Computed values

When an adatom of Cr on free-standing monolayer 2H-MoSe2 is calculated with HSE06 (remark: not checked against measurements), the binding energy of the free neutral atom to the sheet (positive if bound) is 0.63 eV.
We ran PBEsol + transition-state theory with r2SCAN vibrations on an adatom of aluminum on Al3Li(110) (AuCu3 structure type) with both Al and Li in the top layer (surface atoms repositioned to the most stable arrangement identified in the cell of the ideal termination) (remark: the same calculation in r2SCAN missed its lab check on pure metals' adatoms; its lowest form is Al on Li's site plus Li adatom; this form of the face wouldn't be stable in equilibrium) and found that its log10 of the single-defect diffusivity in the [001] direction in cm² s⁻¹ at 300 °C is -5.1, its log10 of the mass-transfer surface diffusivity δs·Ds in cm^3/s along [001] at 100 °C, stoichiometric composition is -18.5, its log10 of the mass-transfer surface diffusivity δs·Ds in cm^3/s along [001] at 300 °C, stoichiometric composition is -15.5 and its log10 of the mass-transfer surface diffusivity δs·Ds in cm^3/s along [001] at 400 °C, stoichiometric composition is -14.7.
When the reaction SiMe3Cl → SiMe3* + Cl* (dissociative adsorption) on bare TiN(100) (1.16 nm² cell) is calculated with rev-vdW-DF2//r2SCAN+rVV10 (remark: not checked against measurements; its electronic state is in doubt), the adsorption energy before reaction (negative if bound) is -0.57 eV.
We ran HSE06 on r2SCAN geometries on an In atom (bonded to 6 O; to 5 O without the defect; 3.74 Å from the defect) at interstitial H (charge -1; as H on metal; nearest metals Zn at 1.6 Å, In at 1.9 Å, Zn at 2.9 Å, In at 3.1 Å and Ga at 3.2 Å) in amorphous InGaZnO4 quenched at 270 K/ps (remark: such values missed their lab check, which had only other elements; a learned potential made the glass; usually not the lowest form at this charge) and found that its ¹¹⁵In NMR quadrupolar coupling parameter C_Q is -302 MHz.
When a Si dangling bond with threefold C back-bonding near the nitrided SiO2/4H-SiC interfaces on the polar c-plane faces (0.7 Å into the 4H-SiC from interface 1, the Si face, (0001), of 4H-SiC against nitrided SiO2, total charge 0, reaction: Si-H + H2O → Si-OH + H2) is calculated with r2SCAN+rVV10 (remark: one path at one site in one model; not checked against measurements), the barrier for the forward reaction is 1.37 eV, the reverse reaction barrier is 2.62 eV and the reaction energy ΔEr (EFS − EIS) is -1.25 eV.
When wurtzite-structure AlN containing 16.7 at.% zinc and 16.7 at.% zirconium relative to total cations ((0001) film, in-plane biaxial strain -1%, a single quasi-random Al32Zn8Zr8N48 configuration) is calculated with PBEsol (remark: the same calculation in r2SCAN+rVV10 missed its lab check), the k_t² is 9.9 %.
We ran RPBE//rev-vdW-DF2 on the reaction CH3C(CH)NH* → CH3C(CH)N* + H* on Si-terminated CoSi2(111) and found that its Ea from the adsorbed reactant is 1.33 eV.
We ran HSE06 on the Al_Si-Au_Si complex in silicon (Si) (charge +1, spin 1/2, about Cs symmetry, nucleus: Si with 3 Si at 2.34 to 2.36 Å and 1 Au at 2.42 Å, with the most spin) and found that its Voronoi spin population of the atom is 0.213 electrons, its s-orbital spin population in the atom's PAW sphere is 0.008 electrons, its atomic p spin population ρp (PAW sphere) is 0.086 electrons and its Nd↑ − Nd↓ in the atom's PAW sphere is 0.001 electrons.
We ran r2SCAN + a Boltzmann size-effect model on B2 RuAl in Pm-3m (averaged over orientations, single crystal with fully diffuse surfaces) (remark: not checked against measurements; its bulk resistivity comes from a calculation that missed its lab check) and found that its electrical resistivity at T = 295 K for a square cross-section interconnect line with 5 nm width is 18.1 micro-ohm cm, its electrical resistivity at T = 295 K for a square cross-section interconnect line with 10 nm width is 12.3 micro-ohm cm, its electrical resistivity at T = 295 K for a square cross-section interconnect line with 20 nm width is 9.34 micro-ohm cm and its electrical resistivity at T = 295 K for a square cross-section interconnect line with 50 nm width is 7.67 micro-ohm cm.
We ran HSE06 on P_N in aluminum nitride (AlN) (remark: this charge state isn't settled) and found that its minimum P–N interatomic distance in charge state +6 is 1.71 Å, its P off-site displacement, q = +6 is 1.63 Å, its minimum P–N interatomic distance in charge state +2 is 1.90 Å, its P off-site displacement, q = +2 is 0.45 Å, its minimum P–Al interatomic distance in charge state +1 is 2.21 Å and its P off-site displacement, q = +1 is 0.02 Å.
When the gas-phase reaction InMe2(acac) → InMe(acac) + Me (acac: acetylacetonato) is calculated with PBE0-D3(BJ) (remark: not checked against measurements), the bond dissociation enthalpy, ΔH_298 is 267.4 kJ/mol and the reaction entropy at 298 K and 1 bar is 157 J/(mol K).
When SiF2* dissociation to SiF* + F* at the (110) surface of molybdenum is calculated with optB88-vdW//rev-vdW-DF2 (remark: not checked against measurements), the reaction energy relative to isolated adsorbed species, without coadsorbate interactions is -0.45 eV.
When the reaction O-AlMe2* + NH3 → O-AlMe(NH2)* + CH4 (co-reactant's ligand exchange; following O-H* + AlMe3 → O-AlMe2* + CH4; the grafted Al is bonded to one O and one OH of the surface) on hydroxylated (101) surface of α-cristobalite SiO2, 4.9 OH nm⁻², all single silanols (periodic surface cell, 1.63 nm²) is calculated with rev-vdW-DF2//r2SCAN+rVV10 (remark: not checked against measurements), the adsorption energy before reaction (negative if bound) is -0.97 eV, the E(separated products, best site found) − E(separated reactants) is -1.23 eV and the energy of reaction from isolated reactants to adsorbed products, before any product desorbs is -0.59 eV.
When the gas-phase dissociative electron attachment e⁻ + WCpH2 → WCpH⁻ + H is calculated with CCSD(T)//ωB97X-D3(BJ) (remark: not checked against measurements; a ground state's spin is unsure), the thermochemical threshold Eth(0 K) is 1.98 eV.
We ran PBE0-D3(BJ)//ωB97X-D3(BJ) on the gas-phase dissociative electron attachment e⁻ + HCS → CS⁻ + H (remark: not checked against measurements) and found that its thermochemical threshold Eth(0 K) is 2.09 eV.
When a Ti atom (in Cl3Ti; bonded to 3 Cl, and to 2 O of the surface) of the adsorbed product of the step O-H* + TiCl4 → O-TiCl3* + HCl on TiO2(001) (anatase, hydroxylated, terminal OH at 4.7 nm⁻²) (adsorbate coverage of 0.78 per nm²) is calculated with r2SCAN ΔSCF on r2SCAN+rVV10 geometries (remark: not checked against measurements; the real surface's full reconstruction is left out; the product may have lower forms; less sure for a transition metal in a compound), the initial-state Ti 2p3/2 chemical shift referenced to Ti bonded to 4 Cl atoms in the free TiCl4 molecule is -0.34 eV.
We ran PBEsol on Cu in Fm-3m (in compression along [110], other stresses relaxed) (remark: past the first instability in r2SCAN) and found that its true compressive stress at 20% compression is 140.6 GPa, its true compressive stress at 22% compression is 176.7 GPa, its true compressive stress at 24% compression is 220.7 GPa, its true compressive stress at 26% compression is 272.9 GPa, its true compressive stress at 28% compression is 334.9 GPa and its true compressive stress at 30% compression is 408.4 GPa.
We ran r2SCAN on PBEsol geometries on randomly located hydrogen interstitial defects (H_i) in cubic iridium (Ir) in Fm-3m (N_defects/N_sites = 2.9/100) and found that its Fermi-level DOS per atom is 0.83 states/(eV atom).
We ran r2SCAN+rVV10 on near-interface oxygen vacancy in a-SiO2/a-InGaZnO4 (2.2 Å into the amorphous InGaZnO4 from interface 2, total charge 0, reaction: the O vacancy + H2 → 2 H on its cations) (remark: one path at one site in one model; an end point may not be fully relaxed; the products have a lower arrangement; not checked against measurements) and found that its final-state energy relative to the isolated neutral site and gas-phase H2 is 0.20 eV.
We ran B2GP-PLYP-D3(BJ)//ωB97X-D3(BJ) on the gas-phase dissociative ionization e⁻ + AlMe3(py) → AlMe2(py)⁺ + CH3 + 2 e⁻ (py: pyridine) (remark: not checked against measurements) and found that its thermochemical threshold Eth(0 K) is 7.94 eV.
When H_i defect in amorphous In-Ga-Zn oxide, cation ratio In:Ga:Zn = 4:2:3 (sample average) is calculated with HISS (remark: a learned potential made the glass; not checked against measurements; some of its traps are shallow in r2SCAN, and may ionise in a larger cell), the thermodynamic (+1/-1) level measured downwards from the conduction band minimum, with the site optimized separately for each charge state is -0.48 eV.
When the gas-phase dissociation GaBr3(NHMe2) → GaBr3 + HNMe2 is calculated with ωB97M-V//ωB97X-D3(BJ) (remark: not checked against measurements), the bond dissociation energy at 0 K is 1.54 eV.
We ran PBEsol ΔSCF on r2SCAN+rVV10 geometries on a Hf atom (bonded to 4 Cl, and to Ni of the surface) of intact adsorbed HfCl4 on clean NiAl(110) slab (adsorbate coverage of 1.08 per nm²) (remark: not checked against measurements; less sure for a transition metal in a compound) and found that its Hf 4f7/2 BE shift from Hf with 4 bonded Cl neighbors in HfCl4 vapor (WF of the adsorbate-free surface added) is -3.31 eV.
We ran harmonic transition-state theory on RPBE//rev-vdW-DF2 on the reaction Al(CH3)Br2* → AlBr2* + CH3* on Al-terminated γ-TiAl(110) and found that its log10 of the forward rate coefficient in s⁻¹ at 200 °C is 8.5, its log10 of the forward rate coefficient in s⁻¹ at 300 °C is 9.2, its log10 of the forward rate coefficient in s⁻¹ at 400 °C is 9.6, its log10(k_rev/s⁻¹) at 300 °C, per site at unit coverages is 9.8 and its common logarithm of the reaction probability per molecule striking the surface from the gas at 300 °C is -0.3.
We ran PW6B95-D3(BJ)//ωB97X-D3(BJ) on the reactant complex of the gas-phase abstraction Ru(dmbd)(CO)3 + NH2 → Ru(CH3C(CH2)C(CH2)CH2)(CO)3 + NH3 (doublet; dmbd: 2,3-dimethylbutadiene) (remark: not checked against measurements) and found that its enthalpy relative to the separated reactants at 298 K is -13.7 kJ/mol.
When the twin boundary on (11-20) in WC-type MoP is calculated with r²SCAN, the largest interstitial void radius, measured to the nearest nucleus is 2.22 Å.
When the monocation [In(C2O4)(H2O)4]⁺ in water solution (octahedral, singlet, ligand bound by 2 carboxyl O; ligand, in any protonation state: oxalate) is calculated with ωB97M-V/SMD//B3LYP-D4 with no outer waters, the energy of the highest occupied molecular orbital is -10.132 eV, the lowest unoccupied MO energy (orbital may be spatially diffuse) is 0.003 eV, the continuum solvation energy is -648.2 kJ/mol and the electric dipole moment μ (centre-of-mass origin) is 32.11 D.
We ran r2SCAN+rVV10 on polar orthorhombic (Pca21) ZrO2 with Ba on 6.25% of the cation sites and W on 6.25% of the cation sites (stress-free, one quasi-random Zr28Ba2W2O64 cell) and found that its average volume per cation is 35.09 Å^3 and its average anion off-centering along the polar direction, relative to the fluorite sites is 0.244 Å.
We ran HSE06 on W_Zr in orthorhombic zirconium dioxide (ZrO2) in Pca21 (chemical potentials referenced to the elemental phases) (remark: a hybrid suits this metal reservoir poorly; not checked against measurements) and found that its charge-state -3 formation energy (EF at the VB maximum) is 20.71 eV and its charge-state -4 formation energy (EF at the VB maximum) is 26.08 eV.
When the polar o-phase of ZrO2 (space group Pca2_1) doped with Ta at 12.5% of cation sites and charge-balanced by vacancies on 3.12% of cation sites (stress-free, one Zr27Ta4O64 SQS, monodomain, 1 = long axis, 3 = polarization direction with fluorite as the nonpolar reference) is calculated with HSE06 (remark: not checked against measurements), the elastic tensor component C11 is 316 GPa, the elastic tensor component C22 is 377 GPa, the elastic tensor component C33 is 366 GPa, the elastic tensor component C23 is 119 GPa, the elastic tensor component C13 is 88 GPa and the elastic tensor component C12 is 119 GPa.
When substitutional P on the Si site at the (4,1) stacking fault on the (0001) plane in hexagonal silicon carbide (SiC) in P63mc (4H polytype, Zhdanov notation read towards the Si face, charge state +1) is calculated with HSE06 on r2SCAN geometries (VASP) (remark: not checked against measurements; uncertain by about 0.005 eV from the potential step across the fault), the energy change on moving the guest from a bulk cubic site on its lower-energy side of the polar fault to the site nearest the fault plane (negative if bound) is 0.103 eV and the energy change on moving the guest from a bulk cubic site on its lower-energy side of the polar fault to the lowest-energy site near the fault (negative if bound) is -0.004 eV.
We ran r2SCAN+rVV10 on a shorted capacitor of polar (Pca21) Hf0.5Zr0.5O2 (111) between Ru(0001) electrodes (10 cation planes thick, ordered alloy, hcp Ru strained to fit the film, abrupt single-domain model, polarization counted from cubic fluorite) (remark: not checked against measurements) and found that its normal component of the zero-field polarization for the geometry of the film's central layers, measured from centrosymmetric cubic fluorite is 33.7 μC/cm², its dielectric displacement at the film centre is 34.1 μC/cm², its out-of-plane strain at the film center relative to bulk with the same in-plane lattice parameters is 0.0 % and its mean bulk cation–anion polar displacement along the out-of-plane direction is 0.17 Å.